Simulation summary

At the r²SCAN+rVV10 shifted to the HSE06 gap level, BaLaCuSe3 in Pnma shows a calculated offset of the absorption onset above the band gap of 0.44 eV, a direct absorption onset at α = 10 μm⁻¹ of 3.39 eV, a direct-transition absorption coefficient α(589 nm) of 0.024 per μm and an ideal solar cell efficiency η (thickness L = 0.5 μm, direct absorption) of 11.7 %.
At the r²SCAN shifted to the HSE06 gap+SOC level, TlCaSbI6 in P312, no. 149 shows a calculated offset of the absorption onset above the band gap of 0.35 eV, a direct absorption onset at α = 10 μm⁻¹ of 2.68 eV, a direct-transition absorption coefficient α(589 nm) of 0.00 per μm and an ideal solar cell efficiency η (thickness L = 0.5 μm, direct absorption) of 11.5 %.
According to r²SCAN+U+rVV10 shifted to the HSE06 gap, TaVBr6 in P-31m, no. 162 has a calculated offset of the absorption onset above the band gap of 1.20 eV, a direct absorption onset at α = 10 μm⁻¹ of 2.83 eV, a direct-transition absorption coefficient α(589 nm) of 0.92 per μm and an ideal solar cell efficiency η (thickness L = 0.5 μm, direct absorption) of 15.1 %.
According to r²SCAN shifted to the HSE06 gap, Pr2SmN3 in P-3m1, no. 164 (remark: 4f levels left out) has a calculated offset of the absorption onset above the band gap of 0.13 eV, a direct absorption onset at α = 10 μm⁻¹ of 0.76 eV, a direct-transition absorption coefficient α(589 nm) of 24 per μm and an ideal solar cell efficiency η (thickness L = 0.5 μm, direct absorption) of 16.5 %.
At the r²SCAN+rVV10 shifted to the HSE06 gap level, Sr2MgTe3 in Pnma, no. 62 shows a calculated offset of the absorption onset above the band gap of 0.51 eV, a direct absorption onset at α = 10 μm⁻¹ of 3.47 eV, a direct-transition absorption coefficient α(589 nm) of 0.00 per μm and an ideal solar cell efficiency η (thickness L = 0.5 μm, direct absorption) of 4.6 %.
According to r²SCAN+rVV10 shifted to the HSE06 gap, NaInGeS4 in Cmcm, no. 63 has a calculated offset of the absorption onset above the band gap of 0.33 eV, a direct absorption onset at α = 10 μm⁻¹ of 4.18 eV, a direct-transition absorption coefficient α(589 nm) of 0.00 per μm and an ideal solar cell efficiency η (thickness L = 0.5 μm, direct absorption) of 5.2 %.
At the r²SCAN shifted to the HSE06 gap level, LiAc4CuO8 in Cmmm, no. 65 shows a calculated offset of the absorption onset above the band gap of 0.40 eV, a direct absorption onset at α = 10 μm⁻¹ of 3.21 eV, a direct-transition absorption coefficient α(589 nm) of 1.9 per μm and an ideal solar cell efficiency η (thickness L = 0.5 μm, direct absorption) of 16.9 %.
At the r²SCAN shifted to the HSE06 gap level, Nd2S3 in Pnma, no. 62 (remark: 4f levels left out) shows a calculated offset of the absorption onset above the band gap of 0.79 eV, a direct absorption onset at α = 10 μm⁻¹ of 2.97 eV, a direct-transition absorption coefficient α(589 nm) of 0.99 per μm and an ideal solar cell efficiency η (thickness L = 0.5 μm, direct absorption) of 13.1 %.
According to r²SCAN shifted to the HSE06 gap, AlRhSe3 in Pnma, no. 62 has a calculated offset of the absorption onset above the band gap of 0.22 eV, a direct absorption onset at α = 10 μm⁻¹ of 2.50 eV, a direct-transition absorption coefficient α(589 nm) of 0.00 per μm and an ideal solar cell efficiency η (thickness L = 0.5 μm, direct absorption) of 15.3 %.
According to r²SCAN shifted to the HSE06 gap, Ca13Y6F43 in R3, no. 146 has a calculated offset of the absorption onset above the band gap of 0.89 eV, a direct absorption onset at α = 10 μm⁻¹ of 2.61 eV, a direct-transition absorption coefficient α(589 nm) of 0.00 per μm and an ideal solar cell efficiency η (thickness L = 0.5 μm, direct absorption) of 6.4 %.
At the r²SCAN+rVV10 shifted to the HSE06 gap level, Sr2ZnBiSb in Cmc21 shows a calculated offset of the absorption onset above the band gap of 0.19 eV, a direct absorption onset at α = 10 μm⁻¹ of 2.02 eV, a direct-transition absorption coefficient α(589 nm) of 13 per μm and an ideal solar cell efficiency η (thickness L = 0.5 μm, direct absorption) of 23.4 %.
According to r²SCAN shifted to the HSE06 gap, SrSnS3 in Pnma, no. 62 has a calculated offset of the absorption onset above the band gap of 0.38 eV, a direct absorption onset at α = 10 μm⁻¹ of 2.86 eV, a direct-transition absorption coefficient α(589 nm) of 2.6 per μm and an ideal solar cell efficiency η (thickness L = 0.5 μm, direct absorption) of 17.7 %.